Simulation summary

When the reaction [C7H5O2]* + Hf(NMe2)4 → NMe2* + [C7H5O2]Hf(NMe2)3* (Hf(NMe2)4 = tetrakis(dimethylamido)hafnium) at a full inhibitor layer of benzoic acid (bound by PhCOOH + OH* → C7H5O2* + H2O; 5.0 per nm²) on amorphous HfO2 with 6.7×10¹⁴ OH/cm² (1.19 nm² cell, gas at 10 Pa) is calculated with transition-state theory on HSE06-D3(BJ)//r²SCAN+rVV10 (remark: not checked against measurements; from a constrained structure, not a true saddle; one patch of a glass that a learned potential made; the final products' energy is unknown; with estimated vibrations), the log10 of the site-normalised net rate (s⁻¹) at 150 °C, parallel reactions not considered is -81.1, the log10 of the site-normalised net rate (s⁻¹) at 250 °C, parallel reactions not considered is -67.1 and the log10 of the site-normalised net rate (s⁻¹) at 350 °C, parallel reactions not considered is -57.5.